Calculated properties

formula  space group  functional  remark  result
Ba2SrBN3  P4/mmm  r²SCAN  -  C11 109 GPa; C12 35.5 GPa; C13 45.5 GPa; C33 120 GPa; C44 3.4 GPa; C66 41.0 GPa
SnEuCs2Cl6  Fm-3m, #225  HSE06  -  computed Eg^dir 2.84 eV; computed band-gap energy (incl. SOC) 2.47 eV
Pd5CaP2  Immm, #71  r²SCAN  -  unscreened plasma frequency 3.25 eV; rms Fermi velocity ⟨v_F²⟩^(1/2) 3.23 ×10⁵ m/s; resistivity–mean free path product (ρλ) 17.0 ×10⁻¹⁶ Ω m²; minimum plasma energy ħω_p 2.80 eV; maximum plasma frequency 3.91 eV; ρ × λ (best axis) 12.5 ×10⁻¹⁶ Ω m²
Al7Ag2Yb3  R-3m, #166  r²SCAN  -  reflectivity (450 nm) 59 %; reflectivity (550 nm) 57 %; reflectivity (633 nm) 57 %; reflectivity (650 nm) 57 %
NpAlMgO6  P-31c, #163  r2SCAN shifted to the HSE06 gap  -  computed offset of the absorption onset above the band gap 0.18 eV; direct absorption edge (α = 10 μm⁻¹) 3.80 eV; direct absorption coefficient at 589 nm 0.00 per μm; ideal solar cell efficiency η (thickness L = 0.5 μm, direct absorption) 6.9 %
Cs2Nd2PaS6  C2/m  r2SCAN+rVV10  -  conduction-band effective mass 1.10 m_0
solongoite Ca2B3O8H4Cl  -  r²SCAN  -  hole mass 27° off [101] 6.7 m_0; b-axis hole effective mass 11 m_0; effective mass of holes in the [10−1] direction 19 m_0
Pt5Pd2Sb  Pbam, #55  r²SCAN  -  ΔEf -0.1 eV/atom
WLuBa2O6  R-3m, #166  r2SCAN+U  -  separation of the two highest valence bands in the VBM spin channel 2.46 eV
VZrSi  P4/nmm, #129  r²SCAN  metallic, and in good metals electrons carry most of the heat  Wiedemann–Franz electronic thermal conductivity at room temperature 41 W/(m K); Pugh ratio (K/G) 1.98; longitudinal sound velocity 6.70 km/s; transverse sound velocity 3.68 km/s; vm 4.10 km/s; Debye temp. 481 K; minimum phonon thermal conductivity 1.2 W/(m K)
MnSbS2Br  C2/m, #12  r2SCAN+rVV10  -  absolute value of the nuclear quadrupole coupling constant of bromine 82.0 MHz; highest Br NQR frequency 41.0 MHz
C12H9Cl3N2Sn  P-1, #2  HSE06  -  computed band-gap energy 2.5 eV
RbPoO3H  P-1, #2  r²SCAN  -  computed Eg^dir 4.01 eV; computed band-gap energy (incl. SOC) 3.31 eV
Zn2AuZr3  P4/mmm, #123  r²SCAN  -  absorption cross section per unit volume of a small sphere in water from 400 to 700 nm 17 μm²/μm³; absorption cross section per unit volume of a small sphere in water from 700 to 1350 nm 5.1 μm²/μm³
thallium carbodiimide  P-1, #2  r2SCAN+rVV10  -  Tl 6s orbital occupancy per atom 1.7; mean energy of the filled thallium 6s states measured from the valence band edge -4.28 eV; Tl 6p orbital occupancy per atom 0.9; mean energy of the filled thallium 6p states measured from the valence band edge -3.75 eV; C 2p orbital occupancy per atom 1.9; mean energy of the filled carbon 2p states measured from the valence band edge -5.25 eV
Pb4Hf2Nb2O13  P1  r²SCAN  -  Pb 6s orbital occupancy per atom 1.8; mean energy of the filled lead 6s states measured from the valence band edge -5.31 eV; Pb 6p orbital occupancy per atom 1.0; mean energy of the filled lead 6p states measured from the valence band edge -2.61 eV; Hf 5d orbital occupancy per atom 1.7; mean energy of the filled hafnium 5d states measured from the valence band edge -2.94 eV
La2CuSb4  P-4m2  r2SCAN+rVV10  -  worst-axis ρ0λ 173 ×10⁻¹⁶ Ω m²
RhNiFe2  Pmmm, #47  r²SCAN  -  net magnetization 2.0 μB per atom
CdZn3Te4  P-43m  r2SCAN+SOC  -  energy separation between the VBM and the split-off band 0.85 eV; VB spin splitting 0.00 meV; conduction band spin-splitting energy 0.00 meV
AuMn2Zr6  Immm, #71  r²SCAN  -  average Bader charge of Zr 0.91 e; average Bader charge of Mn -1.59 e; average Bader charge of Au -2.28 e
Pt12HfMg3  P4/mmm, #123  r²SCAN  -  Fermi-level density of states g(EF) in the presence of SOC 0.81 per eV per atom; cohesive energy with SOC 5.30 eV/atom
Sn3Zn6Y2  P-62m, #189  r²SCAN  -  ΔEf -0.3 eV/atom
RhMg2Ge  P6_3/mmc, #194  r²SCAN  -  average Bader charge of Mg 1.53 e; average Bader charge of Rh -2.48 e; average Bader charge of Ge -0.58 e
Al4Ga4Mn4Y  I4/mmm, #139  r²SCAN  -  imaginary part of the dielectric constant due to interband transitions at 3 eV 17; imaginary part of the dielectric constant due to interband transitions at 5 eV 12
LiAg2CeCl8  P2/m  r2SCAN+rVV10  -  formation energy relative to the convex hull 41 meV atom⁻¹; cohesive energy of the solid 3.44 eV/atom; mass density 3.65 g cm⁻³
TiCsPo2  C2/c, #15  r2SCAN+rVV10  -  EFG tensor eigenvalue Vzz for Cs 1.70 ×10²¹ V/m²; asymmetry parameter of the electric field gradient at Cs 0.70; absolute value of the nuclear quadrupole coupling constant of cesium 0.141 MHz; highest Cs NQR frequency 0.029 MHz; EFG tensor eigenvalue Vzz for Ti -3.02 ×10²¹ V/m²; asymmetry parameter of the electric field gradient at Ti 0.06
Ba3HfRu2O9  P63/mmc  r²SCAN  -  net magnetization 0.0 μB per atom
NaLaCdTe3  Cmcm  r2SCAN+rVV10  -  La 5d orbital occupancy per atom 1.9; La 4f orbital occupancy per atom 0.2; mean energy of the filled lanthanum 4f states measured from the valence band edge -0.86 eV; Cd 4d orbital occupancy per atom 10; mean energy of the filled cadmium 4d states measured from the valence band edge -8.38 eV; Te 5s orbital occupancy per atom 1.8
zinc orthovanadate  C2/c, #15  r²SCAN  -  hole effective mass mh* at 7° from the (100) normal 3.3 m_0; hole eff. mass (7° from c) 3.9 m_0; b-axis hole effective mass 11 m_0
potassium hexachlorotantalate(V)  C2/c, #15  r2SCAN+rVV10  -  effective mass of electrons along the crystallographic b axis 2.3 m_0; electron effective mass along a direction 4° from [001] 2.5 m_0; me* at 4° from the (100) plane normal 3.2 m_0
La6Ag2ON  P21/c  r2SCAN+rVV10  -  La 5d orbital occupancy per atom 2.0; lanthanum 5d band centre (filled states only, Fermi level at zero) -1.63 eV; La 4f orbital occupancy per atom 0.1; lanthanum 4f band centre (filled states only, Fermi level at zero) -2.23 eV; Ag 4d orbital occupancy per atom 9.7; silver 4d band centre (filled states only, Fermi level at zero) -5.02 eV
Y3GeOS  P2_1/m, #11  r²SCAN  -  C11 120 GPa; C12 57.8 GPa; C13 34.0 GPa; C22 144 GPa; C23 33.9 GPa; C33 140 GPa